Formula; Symmetry; Theory; K_0 [GPa]
rhombohedral ordered GeTe₀.₇₅Se₀.₂₅; R3m, no. 160; DFT-PBEsol; 42